Simulation summary

When CHCHC(CCH)CHC adsorbed on Ru(10-15) is calculated with rev-vdW-DF2, the d(C_ads–Ru_surf), shortest is 1.99 Å and the maximum C-C bond length within the adsorbate is 1.47 Å.
When B on Si's site next to interstitial H in α-quartz SiO2 (P3221) (net spin 1 μB at charge -1 and 0 μB at charge -2) is calculated with hybrid DFT (HSE06) (remark: one charge is never the lowest (negative U); it has rearranged away from the named sites; the pair isn't bound at some charges; such values missed their lab check), the lattice relaxation energy in charge state -1, starting from the relaxed structure of charge state -2 is 2.59 eV and the lattice relaxation energy in charge state -2, starting from the relaxed structure of charge state -1 is 2.83 eV.